DFT results

The etch step *RuCl + *Cl → RuCl2(g) (the Ru is an adatom, and takes Cl from the terrace) on RuAl(110) with 4.0 Cl per nm² on the terrace (1.00 nm² cell) was studied in r2SCAN+rVV10 (remark: its electronic state is in doubt; r2SCAN+rVV10's magnetism here may be an artefact), where its net Bader charge on the reacting Cl atom at the saddle point equals -0.64 e.